We ran DD-RSH-CAM with spin-orbit coupling on orthorhombic ScSbS3 [Pnma] and found that its calculated Eg is 2.25 eV.

We ran DFT-HSE06 on monoclinic HgSi29N40 [Pm] and found that its calculated Eg is 1.06 eV.

When monoclinic Hg3TeS2 [C2] is calculated with DFT-HSE06, the calculated Eg is 1.71 eV.

When Al2SiS [I-42d] is calculated with DFT-HSE06, the calculated Eg is 1.74 eV.